DFT results

- TiSiO4 (Cmmm, #65), Cl at the O position (next to 1 Si and 2 Ti), substituted fraction x = 1/16: GGA-PBEsol (remark: doubtful) substitution energy 4.3 eV
- W2MoReSe8 (Pmm2, #25), P at the Se position (site 1 of 4), substituted fraction x = 1/16: vdW-DF (remark: doubtful: it includes the strain energy of another functional's geometry) substitution energy 0.6 eV
- ordered MoSe1.5Te0.5 (P3m1, #156), As at the Se position (site 2 of 3), (0001)-oriented, in-plane biaxial strain of -1.5%, 1 of 27 sites doped: PET-OMAD-S+D3(BJ) (machine-learned potential) substitution energy 1.0 eV
- GeSi9 (Cm), B substituting for Si (site 1 of 5), 1 in 27: GGA-PBEsol (remark: doubtful) substitution energy 0.6 eV
- TaMoS2Se2 (P3m1, #156), P at the Se position (next to 3 Mo), substituted fraction x = 1/8: MACE-MPA-0 (machine-learned potential) (remark: doubtful: it includes the strain energy of another functional's geometry) substitution energy 1.3 eV
- Ti8C5 (R-3m), N substituting for C (site 2 of 3), 1 in 10: r²SCAN substitution energy -2.1 eV
- Hg2ZnTe3 (P1, #1), Bi at the Te position (site 3 of 6), substituted fraction x = 1/12: GGA-PBE (remark: doubtful: it includes the strain energy of another functional's geometry) substitution energy 1.3 eV
- A15 Mo3Si (Pm-3n), Ga substituting for Si, 1 in 8: GGA-PBEsol substitution energy 0.6 eV
- GaS (R-3m), Ge substituting for Ga, under +2.4% of biaxial strain in the (0001) plane, 1 in 14: r²SCAN+D3(BJ) (remark: doubtful: it includes the strain energy of another functional's geometry) substitution energy 2.2 eV
- WGeSi (I4mm), Al substituting for Si, 1 in 9: PET-MAD-S 1.6 (machine-learned potential) substitution energy -0.2 eV
- ordered Sc0.25Ga0.25Al0.5N (Pm, #6), O at the N position (next to 3 Al and 1 Sc), +3% in-plane biaxial strain, (010)-oriented (hexagonal parent {11-20}), doping level 1 in 16: vdW-DF-cx (remark: doubtful: it includes the strain energy of another functional's geometry) substitution energy -0.6 eV
- 6R-CaSi2 (R-3m, #166), Sr at the Ca position, substituted fraction x = 1/8: GGA-PBEsol (remark: doubtful: it includes the strain energy of another functional's geometry) substitution energy 0.1 eV
- ordered Ga0.5Al0.5As (P1, #1), S at the As position (site 4 of 4), substituted fraction x = 1/16: PET-MAD-S 1.6 (machine-learned potential) substitution energy -0.5 eV
- HfNbC2 (P4/mmm, #123), Ta at the Hf position, substituted fraction x = 1/8: PET-MAD-S 1.6 (machine-learned potential) substitution energy 0.6 eV
- Au, substitutional Co impurity, substituted fraction x = 1/27: GGA-PBE substitution energy 0.9 eV
- LaIrGe (I41md), Pb substituting for Ir, 1 in 10: MACE-MPA-0 (machine-learned potential) substitution energy 0.9 eV
- anti-Th3P4-type La4Sb3, In at the Sb position, substituted fraction x = 1/12: LDA (remark: doubtful: it includes the strain energy of another functional's geometry) substitution energy 1.7 eV
- MgAuGa (P31m), Ag substituting for Au (next to 6 Ga and 3 Mg), 1 in 9: MS2 (remark: doubtful: it includes the strain energy of another functional's geometry) substitution energy 0.8 eV
- ordered TiSnS3.5Se0.5 (P3m1, #156), Bi at the Sn position (site 2 of 2), substituted fraction x = 1/6: PBE+D3(BJ) substitution energy 1.5 eV
- HfTi2C3 (P-3m1), Sc substituting for Hf, 1 in 4: r²SCAN substitution energy 1.2 eV
- Ge2CSi7 (P1), Al substituting for Ge (site 2 of 2), 1 in 8: BLYP (remark: doubtful: it includes the strain energy of another functional's geometry) substitution energy 0.2 eV
- LaMg2Al3 (P6/mmm), Au substituting for Mg, 1 in 12: GGA-PBEsol substitution energy -1.4 eV
- ordered Sn0.5Ge1.5SiN4 (Pm, #6), Bi at the Ge position (site 1 of 3), substituted fraction x = 1/6: r²SCAN (remark: doubtful: it includes the strain energy of another functional's geometry) substitution energy 4.7 eV
- BP (P3m1, #156), O at the P position (site 1 of 2), substituted fraction x = 1/18: rev-vdW-DF2 substitution energy 0.0 eV